First-principles data

According to rev-vdW-DF2 on r2SCAN+rVV10 geometries, the reaction Si-C + NH3 → Si-NH2 + H-C of one molecule with one Si-C bond in Si42C10O64 model of amorphous silicon oxycarbide containing 9 at.% carbon and no hydrogen (at one 1.96 Å bond picked for a low product, with the attacked Si bonded to 3 O and 1 C, and the leaving C to 4 Si at angles of 105°, 106° and 127° to the bond) (remark: barely checked against measurements; the glass is a bond-switching model; other bonds change too; probably about 0.2 eV too low, to judge by coupled cluster on molecules; the highest of 3 saddles; includes the molecule's move from another atom, where it may react more easily; a higher saddle may lie on the way) has an E_act with respect to the molecule's most favorable state next to the bond of 2.46 eV.
At the r2SCAN+rVV10 level, the reaction MoO2Cl2 → MoO2Cl* + Cl* on bare CoSi2(111) slab with a Si-Co-Si top trilayer (1.10 nm² cell) (remark: this method missed its lab check on barriers; a higher saddle may lie on the way; other bonds change too; the adsorbed molecule has a nearly broken bond) shows an ETS − EIS, with the adsorbed state as initial state (IS) of 0.15 eV.
At the rev-vdW-DF2//r2SCAN+rVV10 level, the reaction NH3 → NH2* + H* (dissociative adsorption) on uncovered Mo(110) surface (1.12 nm² cell) (remark: r2SCAN+rVV10 missed its lab check on barriers) shows a surface reaction barrier from the adsorbed reactant, E_act of 0.76 eV, a transition-state energy relative to the separated reactants of -0.36 eV and a reverse barrier of 1.50 eV.
At the rev-vdW-DF2//r2SCAN+rVV10 level, the reaction In (second layer) + Ge (top layer) → In (top layer) + Ge (second layer) (direct exchange between the top two layers; the two bonded atoms swap places directly, with no adatom or vacancy to help) on clean Si(001)-(2×1) with its surface layer replaced by Ge (2.36 nm² cell) (remark: not checked against measurements) shows an activation energy of 0.65 eV and a reverse barrier of 1.30 eV.
According to HSE06-D3(BJ)//r2SCAN+rVV10, the etch step (*N)2SiF2 + MeOH(g) → (*N)SiF2(OCH3) + *NH (MeOH breaking the Si-N back bond; once the site has reacted with 1 HF; the site also has a dative bond to *NH2) on NH2/NH-terminated β-Si3N4(0001) (6.0 NH2/nm², 6.0 NH/nm²) (1.50 nm² cell) (remark: r2SCAN+rVV10 missed its lab check on barriers) has an E(TS) − E(adsorbed reactants) of 1.97 eV and a transition-state energy relative to the separated reactants of 1.41 eV.
At the HSE06-D3(BJ)//r2SCAN+rVV10 level, the etch step (*O)SiF3 + H2(g) → *OH + SiHF3(g) (H2 breaking the last Si-O back bond; once the site has reacted with 1 HF) on hydroxylated (0001) surface of α-quartz SiO2 with 9.7 geminal Si-OH groups per nm² (1.44 nm² cell) (remark: r2SCAN+rVV10 missed its lab check on barriers) shows an E(TS) − E(adsorbed reactants) of 2.11 eV, a transition-state energy relative to the separated reactants of 2.00 eV and an Ea,rev (from adsorbed products) of 1.47 eV.
According to ωB97M-V//r2SCAN+rVV10, the reaction NH2* → NH* + H* (decomposition of an adsorbed fragment; the group's H moves to a surface C atom that is bonded to its site) at two bonded surface atoms (Si-NH2 and bare C) on otherwise H-passivated 4H-SiC(11-20) (1.07 nm² cell) (remark: r2SCAN+rVV10 missed its lab check on barriers) has an activation energy of 2.36 eV and a reverse barrier of 1.99 eV.
According to HSE06-D3(BJ)//r2SCAN+rVV10, the reaction Si2H5* + H* → SiH2* + SiH4(g) (elimination from an adsorbed fragment; the group's SiH3 leaves with the other site's H, and its Si atom bonds to that site) at the two atoms of one dimer (Ge-Si2H5 and Ge-H) on otherwise H-covered Si(001)-2×1 (2.36 nm² cell) (remark: not checked against measurements; a lower path may exist) has an activation energy of 2.37 eV, an Ea,rev (from adsorbed products) of 1.38 eV and a maximum uphill energy along the full pathway through desorption, from any state to any later one of 2.37 eV.
At the HSE06-D3(BJ)//r2SCAN+rVV10 level, the reaction SiHCl3(g) → SiHCl2* + Cl* (dissociative adsorption) at two top atoms that surface each other across a trough (bare Si and bare Si) on otherwise H-terminated Si(110) (1.25 nm² cell) (remark: r2SCAN+rVV10 missed its lab check on barriers) shows a surface reaction barrier from the adsorbed reactant, E_act of 0.28 eV, a transition-state energy relative to the separated reactants of -0.17 eV, a reverse barrier of 2.26 eV and an energetic span of the reaction path (largest rise from any state to a later one) of 0.28 eV.
At the r2SCAN+rVV10 level, the etch step COF2(g) → COF (on 1 O and 1 Zr) + F (on 1 Zr) (COF2 breaking its C-F bond) on clean monoclinic ZrO2(-111) surface (1.33 nm² cell) (remark: not checked against measurements; no saddle was found; the barrier from the intact adsorbed state is unknown) shows an activation energy barrier with the start of the path taken as zero of 0.00 eV.
According to RPBE//r2SCAN+rVV10, the reaction Ga(CH3)3(g) + H* → Ga(CH3)2* + CH4(g) (exchange with a surface group; the molecule's C atom bonds to the surface group's H atom, and the rest of the molecule stays on the surface) at a surface P atom on H-terminated In0.5Ga0.5P(001)-(2×2) (one H on each dimer, 1.28 nm² cell) (remark: not checked against measurements; one random arrangement of the alloy) has a surface reaction barrier from the adsorbed reactant, E_act of 0.75 eV, a transition-state energy relative to the separated reactants of 0.81 eV, an Ea,rev (from adsorbed products) of 1.24 eV and a maximum uphill energy along the full pathway through desorption, from any state to any later one of 0.81 eV.
At the r2SCAN on r2SCAN+rVV10 geometries level, the reaction Zr-O + H2O → Zr-OH + H-O of one molecule with one Zr-O bond in Zr2Al2O7 glass (at one 2.06 Å bond picked as typical, with the attacked Zr bonded to 8 O, and the leaving O to 3 Zr at angles of 111° and 121° to the bond) (remark: barely checked against measurements; a learned potential made the glass; other bonds change too; probably about 0.2 eV too low, to judge by coupled cluster on molecules; the search is unsure in glasses with a metal; the highest of 2 saddles; includes the molecule's move from another atom, where it may react more easily; the attacked bond doesn't fully break; a higher saddle may lie on the way) shows an E_act with respect to the molecule's most favorable state next to the bond of 1.23 eV.